Simulation summary

Fe7In(PO4)8 (P1) was studied in r2SCAN+U, where its B0 equals 7 GPa.
Pd2SnSb (P-6m2) was studied in r2SCAN, where its formation energy per atom equals -0.5 eV/atom.
Within r2SCAN+rVV10, Sc2AuZn(211) surface (P4/mmm) is found to have a work function Φ of 3.6 eV.
Fe3Rh4Si (I4/mmm) was studied in r2SCAN, where its elongation of the equilibrium morphology equals 1, its flatness of the Wulff construction equals 1.047, its average surface energy γ_avg of the Wulff particle equals 2.03 J/m^2, its ΔEf (5 nm particle) equals -0.194 eV/atom and its equilibrium crystal shape (ECS) sphericity Ψ equals 0.94.
Within r2SCAN, Mg2Ni3Si Laves phase(21-31) surface (spin-paired calculation) is found to have a work function Φ of 3.8 eV.
Within HSE06, AlC4N2H4Br3 (C2/c) is found to have a calculated bandgap of 3.6 eV.
Sc23Al40AsO96 (C222) was studied in r2SCAN, where its formation energy per atom equals -3.4 eV/atom.
U2RuC2 (I4/mmm) was studied in r2SCAN, where its formation energy per atom equals -0.3 eV/atom.
Within a search for surface states (r2SCAN), cadmium cyanamide (CdCN2) (R-3m) is found to have a calculated extent of unoccupied surface states into the band gap of 0.39 eV, a calculated in-gap extent of occupied surface states above the bulk VBM of 0.26 eV and a calculated total in-gap energy width of surface states of 0.65 eV.
Within r2SCAN+rVV10, La2Te (I4/mmm) is found to have an elongation of the equilibrium morphology of 1.08, a flatness of the Wulff construction of 1, a proportion of the equilibrium particle surface occupied by the dominant facet type of 39 %, an average surface energy γ_avg of the Wulff particle of 0.919 J/m^2, a ΔEf (5 nm particle) of -1.008 eV/atom and an equilibrium crystal shape (ECS) sphericity Ψ of 0.96.
SrIn2P2 (P6_3/mmc) was studied in r2SCAN, where its B0 equals 57 GPa.
Within r2SCAN, ZrFe3Ge2 (P6_3/mmc) is found to have a B0 of 135 GPa.
Within r2SCAN, V2Os3Al (P4/mmm) is found to have a volume of 13 Å³ per atom.
Within r2SCAN, Ba2GeTe2Se2(011) surface (P2_1/m) is found to have a non-dissociative CH4 adsorption energy with the r2SCAN functional of -0.18 eV.
Within r2SCAN+rVV10, antiperovskite Mg3AsN (Pm-3m) is found to have a volume of 15 Å³ per atom.
full-Heusler Ni2TiSn(110) surface was studied in r2SCAN (remark: on (110), N next to Ti, H to Ni and Ti), where its ΔE‡_diss(NH3*, r²SCAN) equals 0.84 eV and its r2SCAN TS energy for NH3 dissociation relative to the gas-phase molecule and clean surface equals -0.432 eV.
The (100) surface of Sc3AsTe3 (P21/m) was studied in r2SCAN+rVV10, where its surface energy σ equals 0.5 J/m^2.
A (112) slab of sodium neodymium tungstate (NaNdW2O8) (I-4) was studied in r2SCAN (remark: on the second side of (112), next to Nd and O), where its ΔE‡_diss(H2*, r²SCAN) equals 0.97 eV, its Ea(H2(g) dissociative adsorption, r2SCAN) equals 0.788 eV and its r2SCAN TS energy for H2 dissociation relative to the gas-phase molecule and clean surface equals 0.79 eV.
Ca3Bi8MgSn4O24 (R3) (no spin) was studied in HSE06, where its formation energy per atom equals -1.6 eV/atom.
Within a fit to the RPA's screening (on r2SCAN's bands), Ge4Te3Se (R3m) is found to have a screening wavenumber of 1.20 Å⁻¹.
Within r2SCAN, Hf36PdSi17C18 (P-6m2) (spin-paired calculation) is found to have a volume of 16 Å³ per atom.
Within r2SCAN, the (301) surface of Fe4Zn5 (I4/mmm) is found to have a surface energy σ of 1.6 J/m^2.
TlY3N2(0001) surface (P6_3/mmc) was studied in RPBE, where its DFT-RPBE adsorption energy E_ads of H equals -1.22 eV.
Hg3Mo2O9 (P2_1/m) was studied in HSE06, where its calculated Eg^dir equals 3.71 eV, its theoretical density equals 5.22 g/cm³ and its E_hull (compound itself excluded from the hull) equals 8 meV/atom.